Calculated properties

orthorhombic SnTeO4 [Cmmm] by DFT-LDA -> ΔE_f -1.6 eV/atom
tetragonal BiCuCs2I6 [P4/mmm] by GGA-PBEsol -> ΔE_f -0.9 eV/atom
rhombohedral GaIn6N2As5 [R3m] by PBE+D4 -> ΔE_f 0.0 eV/atom
Ba2TiSnO6 [Pmm2] by GGA-PBEsol (remark: doubtful: it includes the strain energy of another functional's geometry) -> ΔE_f -2.7 eV/atom
monoclinic ordered Mg0.375Cd0.5Hg0.125Se [Pm] by revPBE+D3 -> ΔE_f -0.8 eV/atom
trigonal CoRu [P3m1] by GGA-PBE (remark: doubtful: it includes the strain energy of another functional's geometry) -> ΔE_f 0.1 eV/atom
orthorhombic Ni2Co2GdB [Cmm2] by PBE+U -> ΔE_f -0.3 eV/atom
SbB3N4 [Pmm2] by PET-OMat-S (machine-learned potential) (remark: doubtful: it includes the strain energy of another functional's geometry) -> ΔE_f 0.0 eV/atom
trigonal Mo3LiS6 [P-3m1] by DFT-LDA (remark: doubtful: it includes the strain energy of another functional's geometry) -> ΔE_f -0.9 eV/atom
Sc6GaTe2 [P-62m] by GGA-PBE (remark: doubtful: it includes the strain energy of another functional's geometry) -> ΔE_f -0.7 eV/atom
trigonal lanthanum aluminum oxide [P3m1] by WC (remark: doubtful: it relaxed to a cell whose proportions differ from the given one's by over 8%) -> ΔE_f -3.0 eV/atom; vs measured: LaAlO3 (perovskite, R-3c): formation enthalpy = -1801.6 kJ/mol (298 K)
monoclinic AlSc2N3 [C2/m] by AM05 (remark: doubtful: it includes the strain energy of another functional's geometry) -> ΔE_f -1.6 eV/atom
trigonal ordered In0.5Ga0.5As [P3m1] by GGA-PBEsol -> ΔE_f -0.2 eV/atom
trigonal TaSnSeTe3 [P3m1] by vdW-DF2 -> ΔE_f -0.1 eV/atom
orthorhombic ordered GeS0.5Se0.5 [Amm2] by revPBE (remark: doubtful: it includes the strain energy of another functional's geometry) -> ΔE_f -0.2 eV/atom
cubic HgMoTa2 [Fm-3m] by r2SCAN+SOC -> ΔE_f 0.2 eV/atom
LiNiTaO4 [C2] by PBE+U -> ΔE_f -2.5 eV/atom
cubic Ni12Pd9Pr2Ge6 [Fm-3m] by GGA-PBE -> ΔE_f -0.3 eV/atom
HfSiCSn [P3m1] by GGA-PBEsol -> ΔE_f 0.4 eV/atom
TiZr2NbSi8 [Pmm2] by GGA-PBE -> ΔE_f -0.6 eV/atom
rhombohedral ordered AlP0.5As0.5 [R3m] by GGA-PBEsol -> ΔE_f -0.5 eV/atom
orthorhombic ordered W0.25Mo0.75Te2 [Imm2] by r2SCAN meta-GGA (remark: doubtful: it includes the strain energy of another functional's geometry) -> ΔE_f -0.2 eV/atom
rhombohedral ordered Ba0.5Sr0.5TiO3 [R3m] by GGA-PBEsol -> ΔE_f -3.2 eV/atom
AuInSe2 [P-4m2] by rSCAN (remark: doubtful: it includes the strain energy of another functional's geometry) -> ΔE_f -0.4 eV/atom